First-principles data

Measurements on Cr3Si (Pm-3n) find a density of 6.52 g/cm³ (A15, pycnometric) and a = 4.564 Å (A15, X-ray diffraction).
Q: What does r2SCAN meta-GGA give for A15 trichromium silicide?
A: The crystallographic density Dx is 6.800 g/cm3, the mean nearest-neighbor separation is 2.306 Å, the lattice parameter a is 4.480 Å and the average bond length from Cr to its 14 closest atoms is 2.603 Å.